Computed values

luzonite (Cu3AsS4), Ga dopant on a Cu site (site 1 of 2), 1 in every 12 substituted / HSE06 hybrid DFT (remark: doubtful: the run may have ended in a false, metastable or unconverged electronic or spin state) / near-Fermi-level density of states (DOS, window half-width ≈ 0.4 eV) 0.113 states/eV per atom
beryllium diphosphide (BeP2) (C2/c), Al dopant on a P site (site 1 of 5), 1 in every 16 substituted / r2SCAN+rVV10 / substitution energy 2.3 eV
Ag1 Au8, (110)-oriented film, approximately 12 Å thick, {100} in cubic notation, with palladium replacing the outermost gold / HSE06 hybrid DFT / E_vac − EF 5.0 eV
Cs3 O4 Ta1 (I-42m) / DFT (PBEsol) / K0 29 GPa
(010)-oriented Bi1 F1 O3 S1 surface (P21/m), 7.1 Å thick / HSE12+SOC (remark: doubtful: it includes the strain energy of another functional's geometry) / surface energy σ 0.2 J m⁻²
FeSi-type ruthenium monosilicide, Cu dopant on a Si site, 1 in every 16 substituted / DFT (PBEsol) / calculated HOMO-LUMO gap 0.000 eV
Ti8V3CrIr4 (Pm-3m) / DFT (PBEsol) / magnetic moment 0.2 μB per atom
Al3 Co1 Sn2 Zr3 (P31m) / r2SCAN meta-GGA / unit-cell edge length a 7.021 Å / lattice parameter c 3.997 Å
Mg1 Pd1 Pt1 Ti1 (F-43m), neutral Pt antisite on the Mg site, 32 atoms per supercell, pure elements as reference / rev-vdW-DF2 (remark: doubtful: it includes the strain energy of another functional's geometry) / formation energy 0.3 eV
Ag1 K1 Mg1 S2 (P2/c), neutral vacant S site, 40 atoms per supercell, pure elements as reference / HSE06 hybrid DFT / formation energy 3.0 eV
SrRuGa, (101) film, about 8 Å thick (on the ordered crystal's own axes), with Ge for the outermost Ga / HSE06 hybrid DFT / calculated electronic band gap 0.0 eV
(001)-oriented O4 Ta1 Ti1 surface (P2/c), 7.5 Å thick / HSE06 hybrid DFT / maximum atom-resolved spin moment 0.761 Bohr magnetons